Measurements on Bi2Te3 (R-3m) find an ionisation energy of 5.3 eV (photoemission threshold) and an electron affinity of 5.2 eV. With band alignment in G0W0 (on r2SCAN's bands), we obtain for a (0001)-oriented surface of tellurobismuthite (bismuth telluride) an IP (G0W0, most stable surface) of 5.70 eV and an EA (G0W0) of 4.81 eV.
Calculations on the (110) surface of ZnAlBS4 [I-4] with band alignment in G0W0 (on r2SCAN's bands) yield an IP (G0W0, most stable surface) of 8.07 eV and an electron affinity χ of the lowest-energy surface from G_0W_0 of 3.43 eV.
With band alignment in G0W0 (on r2SCAN's bands), we obtain for a (010)-oriented AgMgGaTe3 surface [Cm] an IP (G0W0, most stable surface) of 5.77 eV and an EA (G0W0) of 4.49 eV.
Calculations on a (10-10)-oriented Al4SiC4 surface [P63mc] with band alignment in G0W0 (on r2SCAN's bands) (remark: a learned potential puts a cut that couldn't be used 0.64 J/m² lower) yield an IP (G0W0, most stable surface) of 5.47 eV and an EA (G0W0) of 3.27 eV.
Calculations on the (110) surface of Zn4SeS3 [P-43m] with band alignment in G0W0 (on r2SCAN's bands) yield an IP (G0W0, most stable surface) of 7.19 eV and an EA (G0W0) of 3.80 eV.
Calculations on a (10-12)-oriented Ba3(BO3)As surface [P63/mmc] with band alignment in G0W0 (on r2SCAN's bands) (remark: about 0.8 eV more on a face of like energy) yield an IP (G0W0, most stable surface) of 3.03 eV and an EA (G0W0) of 0.11 eV.
With band alignment in G0W0 (on r2SCAN's bands), we obtain for a (310)-oriented surface of Bi2(SeO3)2(SeO4) [C2/c] (remark: about 0.6 eV more on a face of like energy) an IP (G0W0, most stable surface) of 7.90 eV and an electron affinity χ of the lowest-energy surface from G_0W_0 of 2.18 eV.
Calculations on the (101) surface of strontianite (SrCO3) [Pnma] with band alignment in G0W0 (on r2SCAN's bands) (remark: about 0.5 eV more on a face of like energy) yield an IP (G0W0, most stable surface) of 7.89 eV and an electron affinity χ of the lowest-energy surface from G_0W_0 of -0.31 eV.